Q: What does r2SCAN+U give for FeAl$_2$P$_3$O$_{12}$ (space group #1)?
A: The elastic stiffness C24 is -0.2 GPa, the elastic stiffness C25 is 0.2 GPa, the elastic stiffness C26 is -0.1 GPa, the elastic stiffness C34 is -1.5 GPa, the elastic stiffness C35 is 0.3 GPa and the elastic stiffness C36 is 0.5 GPa.

Task: estimate the r2SCAN result for double perovskite RuDySr$_2$O$_6$.
Answer: elastic stiffness C44 69.7 GPa, elastic stiffness C55 62.1 GPa, elastic stiffness C66 96.0 GPa, elastic stiffness C15 -3.0 GPa, elastic stiffness C25 2.7 GPa and elastic stiffness C35 -1.9 GPa

Q: What does r2SCAN give for Ga$_4$CO$_4$ (space group #36)?
A: The elastic stiffness C11 is 270 GPa, the elastic stiffness C12 is 92.5 GPa, the elastic stiffness C13 is 98.9 GPa, the elastic stiffness C22 is 146 GPa, the elastic stiffness C23 is 83.1 GPa and the elastic stiffness C33 is 186 GPa.

Task: estimate the r2SCAN result for SrPtAs (strontium platinum arsenide) (space group #194).
Answer: elastic stiffness C11 166 GPa, elastic stiffness C12 100 GPa, elastic stiffness C13 39.1 GPa, elastic stiffness C33 98.0 GPa and elastic stiffness C44 30.1 GPa

Task: estimate the r2SCAN result for CaB12H12 (space group C2/c) (remark: elastically unstable).
Answer: elastic stiffness C46 -1.7 GPa

Task: estimate the r2SCAN+U result for Ba2V(BO3)2 (space group C2/m).
Answer: elastic stiffness C46 13.9 GPa

Q: What does r2SCAN+rVV10 give for Ba$_2$SiSe$_3$S (space group #11)?
A: The elastic stiffness C11 is 48.6 GPa, the elastic stiffness C12 is 12.6 GPa, the elastic stiffness C13 is 26.3 GPa, the elastic stiffness C22 is 64.8 GPa, the elastic stiffness C23 is 20.0 GPa and the elastic stiffness C33 is 55.5 GPa.

Q: What does r2SCAN give for half-Heusler lithium zinc phosphide?
A: The elastic stiffness C11 is 139 GPa, the elastic stiffness C12 is 35.6 GPa and the elastic stiffness C44 is 61.4 GPa.

Q: What does r2SCAN give for langasite-type STGS?
A: The elastic stiffness C11 is 159 GPa, the elastic stiffness C12 is 68.1 GPa, the elastic stiffness C13 is 76.0 GPa, the elastic stiffness C33 is 202 GPa, the elastic stiffness C44 is 55.3 GPa and the elastic stiffness C14 is 3.1 GPa.

Task: estimate the r2SCAN result for Ba3Mg3Al8 (space group Immm).
Answer: elastic stiffness C44 35.5 GPa, elastic stiffness C55 30.8 GPa and elastic stiffness C66 57.3 GPa

Task: estimate the r2SCAN result for trinickel phosphide (space group #63).
Answer: elastic stiffness C44 63.5 GPa, elastic stiffness C55 106 GPa and elastic stiffness C66 88.5 GPa

Q: What does r2SCAN give for the Ti-Nb-Zn compound Ti$_4$NbZn (space group #12)?
A: The elastic stiffness C44 is 79.7 GPa, the elastic stiffness C55 is 53.7 GPa, the elastic stiffness C66 is 70.8 GPa, the elastic stiffness C15 is 13.2 GPa, the elastic stiffness C25 is 4.3 GPa and the elastic stiffness C35 is -10.8 GPa.

Q: What does r2SCAN+U give for BaMnP$_2$O$_8$ (space group #12)?
A: The elastic stiffness C11 is 120 GPa, the elastic stiffness C12 is 57.8 GPa, the elastic stiffness C13 is 24.9 GPa, the elastic stiffness C22 is 244 GPa, the elastic stiffness C23 is 60.2 GPa and the elastic stiffness C33 is 134 GPa.

Q: What does r2SCAN give for the Ba-Mg-Ag compound Ba$_2$Mg$_5$Ag$_5$ (space group #47)?
A: The elastic stiffness C11 is 62.2 GPa, the elastic stiffness C12 is 31.0 GPa, the elastic stiffness C13 is 40.3 GPa, the elastic stiffness C22 is 63.3 GPa, the elastic stiffness C23 is 26.3 GPa and the elastic stiffness C33 is 61.9 GPa.

Task: estimate the r2SCAN result for the La-Mg-In compound La$_4$MgIn (space group #12).
Answer: elastic stiffness C44 27.3 GPa, elastic stiffness C55 22.2 GPa, elastic stiffness C66 25.3 GPa, elastic stiffness C15 -5.1 GPa, elastic stiffness C25 -0.6 GPa and elastic stiffness C35 2.5 GPa

Task: estimate the r2SCAN result for the Sr-Zn-Al compound Sr$_2$ZnAl$_7$ (space group #115).
Answer: elastic stiffness C11 96.6 GPa, elastic stiffness C12 37.3 GPa, elastic stiffness C13 31.5 GPa, elastic stiffness C33 132 GPa, elastic stiffness C44 37.0 GPa and elastic stiffness C66 35.2 GPa

Task: estimate the r2SCAN result for Sr$_2$Cu$_6$P$_5$ (strontium copper phosphide) (space group #139).
Answer: elastic stiffness C11 187 GPa, elastic stiffness C12 48.9 GPa, elastic stiffness C13 65.0 GPa, elastic stiffness C33 162 GPa, elastic stiffness C44 64.3 GPa and elastic stiffness C66 40.4 GPa

Task: estimate the r2SCAN result for TbCuSO$_7$H$_3$ (space group #62).
Answer: elastic stiffness C44 42.4 GPa, elastic stiffness C55 40.9 GPa and elastic stiffness C66 33.0 GPa

Q: What does r2SCAN give for titanite-type CaGe2O5 (space group C2/c) (remark: elastically unstable)?
A: The elastic stiffness C44 is 17.0 GPa, the elastic stiffness C55 is 92.0 GPa, the elastic stiffness C66 is 55.7 GPa, the elastic stiffness C15 is 45.7 GPa, the elastic stiffness C25 is 10.2 GPa and the elastic stiffness C35 is -3.6 GPa.

Q: What does r2SCAN give for Hf$_4$AlN$_2$ (hafnium aluminum nitride) (space group #63)?
A: The elastic stiffness C11 is 305 GPa, the elastic stiffness C12 is 126 GPa, the elastic stiffness C13 is 120 GPa, the elastic stiffness C22 is 283 GPa, the elastic stiffness C23 is 140 GPa and the elastic stiffness C33 is 303 GPa.

Q: What does r2SCAN give for the Lu-Ir-Sn compound LuIrSn (space group #189)?
A: The elastic stiffness C11 is 220 GPa, the elastic stiffness C12 is 101 GPa, the elastic stiffness C13 is 117 GPa, the elastic stiffness C33 is 143 GPa and the elastic stiffness C44 is 66.9 GPa.

Task: estimate the r2SCAN+rVV10 result for Ba$_2$ZnBiAs (barium zinc bismuth arsenide) (space group #11).
Answer: elastic stiffness C44 25.1 GPa, elastic stiffness C55 10.8 GPa, elastic stiffness C66 15.9 GPa, elastic stiffness C15 3.8 GPa, elastic stiffness C25 -2.1 GPa and elastic stiffness C35 2.4 GPa

Task: estimate the r2SCAN result for YInGaSn (space group Pmmm).
Answer: elastic stiffness C11 114 GPa, elastic stiffness C12 42.8 GPa, elastic stiffness C13 44.8 GPa, elastic stiffness C22 94.9 GPa, elastic stiffness C23 55.0 GPa and elastic stiffness C33 95.7 GPa

Task: estimate the r2SCAN+U result for SrCoRuO$_5$ (strontium cobalt ruthenium oxide) (space group #15) (remark: elastically unstable).
Answer: elastic stiffness C46 40.9 GPa